Simulation summary

| Compound | Symmetry | Case | Theory | Remark | Result |
|---|---|---|---|---|---|
| La2O3 (0001) facet (hexagonal phase, hydroxylated with OH, rearranged) after an areal HF uptake of 5.0 nm⁻² | - | removal of one surface atom as LaF3(g), in-plane supercell area: 1.20 nm2 | r2SCAN+rVV10 | not checked against measurements; a rebuilt layer, which a real surface needn't reach; an upper bound | E_removal (easiest site found, any ligands from the surface) 5.62 eV |
| Ti(NH2)Cl4* dissociation into TiCl4* and NH2* on the N/Ti-terminated TiN(100) surface | - | - | harmonic transition-state theory on RPBE//rev-vdW-DF2 | - | log10 k_fwd (s⁻¹) at 200 °C 1.0; log10 k_fwd (s⁻¹) at 300 °C 3.0; log10 k_fwd (s⁻¹) at 400 °C 4.5; base-10 logarithm of the per-site reverse rate constant in s⁻¹ at 300 °C and unit coverages 2.3 |
| proton bound to O at the head-to-tail 90° domain wall on (011) in polar orthorhombic (Pca21) HfO2 | - | a twin that exchanges b and c, by the operation (a,c,b), charge +1, defect at (0.25, 0.75, 0.75) of the non-polar parent's cell, 3-fold O site, one defect per 74 Å² of wall, wall moving with oxygen staying in its cation tetrahedron | PBEsol on r2SCAN+rVV10 geometries | not checked against measurements; the periodic cell distorts the wall's potential step; the wall slides freely from some places; uncorrected for its images' field, which can attract the wall | overall energy barrier for the domain wall to pass the defect, easier direction 0.379 eV; overall energy barrier for the domain wall to pass the defect, harder direction 0.613 eV |
| ZB gallium monoarsenide | - | Ta replacing Ga, Δμi = 0 for all elements, relative to the elemental phases | r2SCAN with HSE06 band edges | not checked against measurements | defect formation energy E^f for a mid-gap Fermi level 2.29 eV; q minimizing the formation energy E_f(q) at EF = Eg/2 above the VBM 0.00 e |
| 2-atom copper cluster on the (110) surface of silicon, each top Si atom capped by one H | - | lowest-energy structure found, unreacted with the surface | HSE06+D3(BJ)//r2SCAN+rVV10 | the same calculation in r2SCAN+rVV10 missed its lab check; rests on an intact structure that is metastable against reacting with the surface | energy per atom to break the cluster up completely into isolated adatoms on the surface 0.34 eV; single-atom removal energy, referenced to an isolated adatom on the surface 0.69 eV; E_bind per atom, free-atom reference (positive = stable) 1.63 eV |
| pristine (100) facet of Cu | - | ordered monolayer of the carboxylic acid C11H5F17O2 (R-COOH → RCOO* + ½ H2, R = 1H,1H,2H,2H-perfluorodecyl), grafting density 3.16 molecules/nm², 1 per simulation cell | rev-vdW-DF2 | not checked against measurements | energy change per molecule on reaction of the gas with the uncoated surface (negative if energy is released) -1.43 eV; energy change per unit area on reaction of the gas with the uncoated surface (negative if energy is released) -4.5 eV/nm²; bare-surface work function Φ0 4.81 eV |
| gaseous VO(OMe)2 | - | name: dimethoxooxovanadium | ωB97M-V//ωB97X-D3(BJ) | not checked against measurements | electron affinity (vertical) 0.82 eV; electron affinity E(optimized neutral) − E(optimized anion) 1.28 eV; vertical detachment energy of the anion 1.88 eV |
| TiCl4 adsorbed on bare NiO(100) | - | coverage 0.73 per nm², intact | RPBE-D3//r2SCAN+rVV10 | not checked against measurements; no Hubbard U | adsorption energy (negative if bound) -2.31 eV |
| amorphous In-Ga-Zn-O (In:Ga:Zn = 1:3:6) | - | O atom (bonded to 1 In, 1 Ga and 2 Zn; 2.95 Å from the defect) at interstitial H (charge -1; as H on metal; nearest metals Ga at 1.6 Å, Zn at 2.0 Å, Zn at 2.1 Å, Zn at 3.2 Å and Zn at 3.3 Å) | HSE06 on r2SCAN geometries | such values missed their lab check; a learned potential made the glass; usually not the lowest form at this charge | ¹⁷O quadrupole coupling C_Q (eQV_zz/h) -3.38 MHz |
| cubic cobalt disilicide | Fm-3m, cubic | Nb replacing Si | RPBE + defect scattering theory | not checked against measurements | residual resistivity increase per at.% of defects, dilute limit 12.1 μΩ cm per at.% |
| gaseous Ru(OMe)3⁻ | - | triplet, anion of: trimethoxoruthenium | PBE0-D3(BJ)//ωB97X-D3(BJ) | a ground state's spin is unsure | singlet–triplet electronic energy gap (ES − ET) 0.11 eV; electronic energy of the quintet relative to the triplet 0.26 eV |
| gas-phase dissociation SiBr(NMe2) → SiBr + NMe2 | - | - | r2SCAN-D4//ωB97X-D3(BJ) | not checked against measurements | ΔE_diss(0 K) 3.75 eV |
| the aqueous cleavage of the B-O bond of [B(OH)F2-OSiH3]⁻ (a cluster model of borosilicate glass) by HF2⁻ | - | 3 further explicit waters, etchant at 1 mol/L, dissociative path | ωB97M-V/C-PCM//B3LYP-D4 | this method missed its lab check; in ωB97M-V/SMD it lies below a neighboring minimum, so is no barrier from that side; continuum solvation is poor at so high a charge | Gibbs energy of the first transition state relative to the separated reactants (B-O breaks and H transfer, 25 °C) 93.3 kJ/mol |
| amorphous In-Ga-Zn oxide (In:Ga:Zn = 5:1:3) | - | O atom (bonded to 2 In and 2 Zn; 3.29 Å from the defect) at an O vacancy holding two H (charge +2; as one H on metal and a hydroxyl; the missing O was bonded to 2 In and 1 Zn; nearest metals In at 2.0 Å, In at 2.1 Å, Zn at 2.3 Å, In at 3.2 Å and Zn at 3.3 Å) | DFT (r2SCAN) | not checked against measurements; a learned potential made the glass; without the cell's charged background, about 0.2 eV higher per unit of positive charge; with the core hole its sign may differ | initial-state contribution to the O 1s binding energy shift from the average over O atoms in the defect-free film 0.31 eV; defect-induced initial-state shift in the O 1s binding energy of the same atom 0.12 eV |
| the reaction cyclo[C(CH2CH3)CH2CH2CHCHCH]* → cyclo[C(CH2CH3)CH2CHCHCHCH]* + H* on Ru(0001) | - | - | optB88-vdW//rev-vdW-DF2 | not checked against measurements | reaction energy with each species adsorbed separately -0.73 eV |
| gas-phase dissociation AlCl(NMe2) → Al(NMe2) + Cl | - | - | PBE0-D3(BJ)//ωB97X-D3(BJ) | not checked against measurements | ΔE_diss(0 K) 3.43 eV |